Computed values

Crystal & Symmetry & System & Method & Remark & Result \\
\hline
Zn_1 on Rh(110) & - & - & transition-state theory on RPBE with PBEsol's prefactor & the same calculation in r2SCAN+rVV10 missed its lab check on barriers & jump rate per path in the next-easiest direction after the easiest at 25 °C 0.013 s⁻¹; jump rate per path in the next-easiest direction after the easiest at 100 °C 11 s⁻¹; jump rate per path in the next-easiest direction after the easiest at 250 °C 22000 s⁻¹; jump rate per path in the next-easiest direction after the easiest at 400 °C 1.5e+06 s⁻¹ \\
rutile SnO₂ & - & substitutional N impurity at the O site neighboring a substitutional Zn impurity at the Sn site, charge 0, spin 1/2, about C1 symmetry, nucleus: O with 1 N at 1.34 Å, 1 Zn at 2.15 Å and 1 Sn at 2.27 Å, part of the defect, 1.34 Å from the atom with the most spin & DD-PBE0 on HSE06 geometries & the sign means little, as η is near 1 & e²qQ/h for ¹⁷O -12.0 MHz \\
a-InGaZnO (In:Ga:Zn = 4:1:1) & - & O atom (bonded to 3 In; 2.45 Å from the defect) at an O vacancy holding one H (charge -1; as H on metal; the missing O was bonded to 3 In; nearest metals In at 1.4 Å, In at 2.2 Å, In at 2.6 Å, In at 3.6 Å and Ga at 3.8 Å) & DFT-r2SCAN & not checked against measurements; a learned potential made the glass; metals trap two of the electrons, and in HSE06 such forms are almost never as stable as charge +1; includes a lasting rearrangement of the glass; without the cell's charged background, about 0.2 eV higher per unit of positive charge; with the core hole its sign may differ & initial-state O 1s core-level binding energy shift relative to the O average in the defect-free film -0.88 eV; ΔE_B(O 1s, initial state) with respect to the same site in the defect-free cell -0.31 eV \\
structurally rearranged model of a-Si₃N₄ with F and NH species & - & one impact of a neutral 50 eV Ar atom, incident at 30° from the normal, on a line that passes 0.63 Å from N 1.0 Å below the top and 1.27 Å from H 0.8 Å below the top, slab at 0 K, at the moment of the greatest force on the projectile & PBEsol on r2SCAN geometries & not checked against measurements; one trajectory, not a mean; a learned potential made the glass & system potential energy measured from that of the unperturbed target and the free projectile 13.12 eV \\
MoSe₂ (2H polytype, P63/mmc) containing 6.7×10²⁰ Cl atoms per cm³ on 2.08% of its Se lattice sites & - & bulk layered crystal, periodic array of neutral dopants, at the undoped r2SCAN+rVV10 lattice, site symmetry 3m, no spin-orbit coupling & r2SCAN on r2SCAN+rVV10 geometries & not checked against measurements; another form is close in energy, and other methods may prefer it & total magnetic moment per dopant 0.61 Bohr magnetons; site-projected magnetic moment of Cl 0.02 Bohr magnetons; magnetic moment on the ligands of Cl 0.50 Bohr magnetons \\
bare (0001) surface of α-Al₂O₃ & - & band of the Mo-O stretch of O bonded to two Al and Mo (mixed with the Al-O stretch of O bonded to two Al and Mo; one mode per cell) at the reacting site after the step MoCl5 → MoCl4* + Cl*, 1.4 nm² cell & r2SCAN+rVV10 & such values missed their lab check in r2SCAN+rVV10; the product may have lower forms & harmonic vibrational wavenumber ν̃ 770 cm⁻¹ \\
wurtzite ZnO & P6₃mc & substitutional As impurity at the O site, net spin 1 μB at charge +4 and 0 μB at charge +3 & HISS & it has rearranged away from the named sites; one charge is never the lowest (negative U); the same atoms are lower as another defect; an unsure charge correction; such barriers missed their lab check, and real ones can be far lower & Marcus activation energy for electron capture by the defect in charge state +4 0.57 eV; classical barrier to hole trapping by the defect in charge state +3, from configuration-coordinate curves 0.00 eV; Marcus barrier for hole capture in charge state +3 0.00 eV \\
rutile GeO2 & P42/mnm & Fe on Ge's site, charge +1, spin 3/2, about D2h symmetry, nucleus: O with 1 Fe at 1.88 Å and 2 Ge at 1.91 Å, 1.88 Å from the atom with the most spin, mean of 2 alike & PBEsol on HSE06 geometries & not a gapped ground state in this method & a_iso(¹⁷O) -0.58 MHz; ¹⁷O anisotropic hfi parameter (A∥ − a)/2 2.65 MHz; e²qQ/h for ¹⁷O 7.65 MHz; spin-up minus spin-down electron count in the atom's Voronoi cell 0.049 electrons \\
ZrN & Fm3̄m & in biaxial tension in (110), equal strains in the plane, free along its normal & DFT-r2SCAN & past the first instability in r2SCAN & in-plane normal stress σ_[001] at σ_max (+ for tension) 38.4 GPa; in-plane normal stress perpendicular to [001] at maximum stress (tension positive) 64.7 GPa; min. Zr-N distance at max. stress (neighbors defined at zero strain) 2.51 Å; length of the longest original Zr–N bond at the stress maximum 2.89 Å \\
HfO₂ on Si(110) with an interfacial SiO₂ layer & - & Hf atom (bonded to 6 O at 1.97 to 2.34 Å and 1 H at 2.03 Å; bonded to the added H; 1.2 Å into the amorphous HfO2 from the SiO2/HfO2 interface nearest the channel's lower face) at interstitial H (charge -1; 0.6 Å into the amorphous SiO2 from the SiO2/HfO2 interface nearest the channel's lower face) in a stack & r2SCAN ΔSCF on HSE06 geometries & atoms' shifts narrowly missed their lab check; one small model of the interface; without the defect, a final state kept from drawing electrons into an empty level; a final state kept from drawing electrons into an empty level; the frozen core made Hf's shifts 21% too large in test molecules & Hf 4f chemical shift relative to the same atom in the absence of the defect -0.62 eV \\
amorphous In-Zn oxide (In:Zn = 1:5) & - & O atom (bonded to 1 In and 2 Zn at 1.91 to 2.02 Å), defect-free, quenched sample 6 & DFT-r2SCAN & such values missed their lab check; a learned potential made the glass & ¹⁷O C_Q 4.55 MHz; quadrupole asymmetry parameter η 0.12 \\
O vacancy in the near-interface region of amorphous HfO₂ on a single MoS₂ layer & - & 6.1 Å into the amorphous HfO2 from interface 1, total charge 0, reaction: the O vacancy + H2 → 2 H on its cations & r2SCAN+rVV10 & one path at one site in one model; may include a change elsewhere in the stack; only H's modes are counted; not checked against measurements & ZPE correction to the forward barrier (H) -0.131 eV; ΔZPE of the forward barrier for D -0.093 eV; ZPVE correction to the reverse reaction barrier with H -0.078 eV; zero-point energy correction to the reverse barrier for deuterium -0.055 eV; zero-point energy correction to the reaction energy, with hydrogen -0.053 eV; reaction-energy shift from zero-point motion for ²H -0.038 eV \\
4H-SiC & - & As interstitial, with the pure elements as reservoirs & r2SCAN with HSE06 band edges & a lower state may be missing; the guest may have taken a host atom's site; not checked against measurements & defect formation energy E^f for a mid-gap Fermi level 9.20 eV; stable charge state q at midgap E_F 1 e \\
HfO2 & Pca21 & F on O's site next to Mg on Hf's site, charge 0, spin 1/2, on the O site with 3 Hf at a mean 2.10 Å, about C1 symmetry, nucleus: O with 3 Hf at 2.05 to 2.14 Å, 2.76 Å from the atom with the most spin & DFT-HSE06 & this charge is never the stable one; the electron may be partly the host's own & a_iso(¹⁷O) -5.54 MHz; ¹⁷O anisotropic hfi parameter (A∥ − a)/2 -4.26 MHz; e²qQ/h for ¹⁷O 2.34 MHz; η 0.63; spin-up minus spin-down electron count in the atom's Voronoi cell 0.022 electrons; atomic s spin population ρ_s (PAW sphere) 0.001 electrons \\
bare Ta(110) & - & Ru atom (in ORu; bonded to O, and to 2 Ta of the surface) of reacted RuO4 (split into ORu (on Ta) and 3 × O (on Ta)), coverage 0.81 per nm² & r2SCAN+rVV10 & other products may be lower & Ru-O bond distance 1.97 Å; minimum Ru–Ta bond distance to the substrate 2.36 Å; d_max(Ru–Ta) to the surface 2.52 Å; perpendicular height above the outermost heavy atom of the adsorbate-free substrate 1.7 Å \\
(101) surface of α-cristobalite SiO₂ with a single-silanol density of 4.9 nm⁻² & - & Al atom (bonded to 2 C and Cl, and to O of the surface) of intact adsorbed AlEt2Cl, coverage 0.61 per nm² & PBEsol ΔSCF on r2SCAN+rVV10 geometries & not checked against measurements & core-level Al 2p3/2 binding-energy shift (relative to Al bonded to 2 C and Cl in gaseous AlEt2Cl) -1.16 eV \\